Within r2SCAN, an ordered alloy with Sb on 1 of 8 As sites in GaAs (space group F-43m) (neutral Ga8As7Sb cell of symmetry F-43m, in tension along [111], other stresses relaxed) is found to have a Cauchy stress at 15% tensile strain of 12.2 GPa, a Cauchy stress at 16.2% tensile strain of 12.1 GPa and a Cauchy stress at 17.5% tensile strain of 11.7 GPa.

Co on Ge's site in diamond-cubic Ge (space group Fd-3m) (at the measured lattice, charge -2, spin 3/2, about Td symmetry, nucleus: Ge with 4 Ge at 2.44 to 2.46 Å, 10.11 Å from the atom with the most spin, mean of 12 alike) was studied in HSE06 (remark: the isotropic part lacks core polarization), where its ⁷³Ge principal hyperfine coupling constant of smallest magnitude equals -0.81 MHz, its ⁷³Ge principal hyperfine coupling constant of intermediate magnitude equals -0.83 MHz and its ⁷³Ge principal hyperfine coupling constant (largest in magnitude) equals -0.94 MHz.

the aqueous cleavage of the Ge-Si bond of GeH2(SiH3)-SiH3 (a cluster model of SiGe) by HF (1 further explicit water, etchant at 1 mol/L, direct path with no adduct) was studied in PBE0-D3(BJ)/SMD//B3LYP-D4 (remark: this method missed its lab check), where its G(reactant complex) − G(separated reactants) at 25 °C equals 27.3 kJ/mol, its Gibbs free energy change from the separated reactants to the bond-cleaved intermediate bearing a new group on the central atom at 25 °C equals 231.9 kJ/mol, its Gibbs free energy of the second transition state (H transfer) relative to the separated reactants at 25 °C equals 241.0 kJ/mol and its G_rel of the product complex (25 °C, reference: infinitely separated reactants) equals 36.0 kJ/mol.

A carbon–copper defect pair (C_{O}–Cu_{i}) in corundum (aluminium oxide) (charge +1, spin 1, about C1 symmetry, nucleus: Cu with 1 C at 1.89 Å, 5 O at 1.98 to 2.11 Å and 2 Al at 2.21 to 2.27 Å, part of the defect, 1.89 Å from the atom with the most spin) was studied in HSE06, where its net spin within the atom's Voronoi cell equals 0.535 electrons, its s-projected spin magnetization within the atom's PAW sphere equals 0.019 electrons, its site-projected net spin of p character (PAW sphere) equals 0.010 electrons and its d-projected spin magnetization within the atom's PAW sphere equals 0.493 electrons.

a vacuum-separated ZrO2 (111) slab containing 5 cation planes and constructed from the non-centrosymmetric orthorhombic structure (space group Pca2_1) (polar axis c, with 4 × (O added as a peroxide) on each face per 46 Å² cell) was studied in r2SCAN+rVV10 (remark: not checked against measurements; includes the effect of the field from its faces' net charge), where its excess stress per surface in the direction of the 7.17 Å cell edge (positive values tensile) equals -0.63 N/m, its half the slab's total excess 2D stress perpendicular to the 7.17 Å lattice vector (tensile positive) equals -1.16 N/m and its magnitude of the excess shear stress per face along the 7.17 Å cell edge equals 0.53 N/m.

One impact of a neutral 25 eV Ar atom on β-Si3N4(0001) with 6.0 NH2 and 6.0 NH per nm², after adding 5.3 HCl per nm² (incident along the normal, aimed at a point 0.1 Å from the highest Si atom, on a line that passes 1.22 Å from H 4.1 Å above the top and 0.33 Å from H 3.1 Å above the top, slab at 0 K) was studied in r2SCAN molecular dynamics (remark: not checked against measurements; a longer run might end differently; an atom too slow to escape was removed all the same; one trajectory, not a mean), where its count of broken slab bonds among the remaining atoms after relaxation equals 0.00 and its number of bonds newly made in the slab between the atoms left, after relaxation equals 0.00.

polar orthorhombic (Pca21) HfO2 with Sn on 6.25% of the cation sites ((001) film at 0% biaxial strain, one quasi-random Hf30Sn2O64 cell, uniform polarization reversal with the polar and spacer layers swapping roles) was studied in r2SCAN (remark: the same calculation in r2SCAN+rVV10 missed its lab check; real films switch at far lower fields), where its intrinsic coercive field for forward switching, from the steepest slope of the energy path equals 16.9 MV/cm and its intrinsic E_c from the steepest slope of the path (backward) equals 17.1 MV/cm.

a vacuum-separated Hf0.5Zr0.5O2 (011) slab containing 6 cation planes and constructed from the non-centrosymmetric orthorhombic structure (space group Pca2_1) (polar axis c, Hf and Zr in alternate planes, 1×2 cell, with 1 × (O²⁻ added on the positive face and O²⁻ taken off on the negative face) per 75 Å² cell) was studied in LDA on r2SCAN+rVV10 geometries (remark: not checked against measurements; the bare film is only metastable), where its E(film with charges on its faces) − E(bare film), per charge pair equals -2.417 eV.